According to DFT-PBEsol, VLi3S3Se (R3m, #160) has a C33 of 14.96 GPa, a C44 of 10.09 GPa, a Voigt-Reuss-Hill Poisson ratio ν_VRH of 0.295, a polycrystalline longitudinal elastic wave velocity v_l of 3.154 km/s, a shear sound speed (polycrystalline) of 1.701 km/s and an elastic Debye temperature θ_D of 190.4 K.
According to DFT (LDA), anti-CdI2-type dititanium oxide has an atomic volume of 11.6 Å^3/atom.
At the MS2 level, ZnSr2Ba (P4mm, #99) (remark: doubtful: it includes the strain energy of another functional's geometry) shows a formation energy of -0.05 eV per atom.
At the DFT-r2SCAN level, NiRh2V (P4/mmm, #123) shows a ρ_calc of 10.36 g/cm3, a mean distance to the closest neighbouring atom of 2.590 Å, a length of lattice vector a of 3.778 Å, a c of 3.542 Å and an average of the 12 shortest interatomic distances from the V site of 2.617 Å.
At the rMS-RPBEl level, Ga2ZnAgBa (I-4m2, #119) shows a calculated energy gap of 0.00 eV.
According to DFT-PBEsol, TiNiSb (P63mc) (remark: without LO-TO splitting) has a highest Γ-point phonon frequency of 239 cm-1.
At the DFT-PBEsol level, CrCe3N (Pm-3m, #221) (remark: doubtful) shows a density of states N(E) averaged over approximately E_F ± 0.2 eV of 2.380 states/eV per atom and a spin polarization around the Fermi energy of -17.20 %.
At the DFT-PBEsol level, Cu4SSeTe2 (P3m1) (remark: without LO-TO splitting) shows a highest Γ-point phonon frequency of 284 cm-1.
According to HSE06+D3(BJ), 1T-hafnium diselenide (P-3m1, #164) has a calculated energy gap of 1.16 eV. Experimentally, it has a band gap of 1.1 eV.
At the HSE03+SOC level, TiB3 (C2/m, #12) shows an atomic volume of 8.4 Å^3/atom.
At the PET-MAD-S 1.6 (machine-learned potential) level, BaCaSn (Pnma) shows a formation energy of -0.84 eV per atom.
At the DFT-r2SCAN level, CdZnBa4 (Cmmm, #65) (-3% biaxial strain in the (001) plane) (remark: without LO-TO splitting) shows a highest Γ-point phonon frequency of 105 cm-1.
According to DFT-PBEsol, AlTi2N (P6_3/mmc, #194) has a density of states N(E) averaged over approximately E_F ± 0.2 eV of 0.460 states/eV per atom.
According to OFR2, P4Te3 (R-3m, #166) (at 1.5 GPa) has a density of states N(E) averaged over approximately E_F ± 0.2 eV of 0.174 states/eV per atom.
At the r2SCAN+rVV10 level, nickel metasilicate (NiSiO3) (R-3, #148) shows a formation energy of -2.25 eV per atom.
At the HISS level, BaRhSbO6 (P312) shows a harmonic mean of the directional hole effective masses of 2.278 m_0 and a highest spin moment of any atom of 1.135 Bohr magnetons.